DFT results

With r2SCAN meta-GGA, we obtain for a Mg2HgZn2Te5(100) slab in Imm2, #44 (d_slab = 6.7 Å) an EA of 3.4 eV.

With HISS, we obtain for a two-dimensional structure of Ge2ZrF8 in C2/m, #12 (3 monolayers) an EA of 1.8 eV.

Calculations on a monoclinic hafnium oxide(100) slab in P21/c, #14 (d_slab = 15.1 Å) with r²SCAN+SOC yield an EA of 3.3 eV. As measured, HfO2 (phase not stated) has an electron affinity of 2.5 eV.

Calculations on a Cd2ZnSeTe2(010) slab in Cmc21, #36 (d_slab = 3.8 Å) with DFT (PBEsol) yield an EA of 3.6 eV.